crystal  symmetry  case  method  result
BaCuNiP4  I-4m2  -  SCAN  calculated band gap 0.00 eV
HfGe2Si3N8  No. 166  -  GGA-PBEsol  calculated widest gap near the Fermi level 0.923 eV; calculated gap between filled and empty levels 0.923 eV
HfTiTe4  No. 10  free-standing 2D crystal, 3-layer  r2SCAN+D3(BJ)  work function 4.95 eV
Ti2Pt6Cu3Ag  No. 8  -  r²SCAN  density 15.02 g/cm³; mean distance to the nearest neighbour 2.658 Å; lattice constant a 7.942 Å; lattice constant b 7.346 Å; lattice constant c 6.255 Å; β of the conventional cell 108.5 °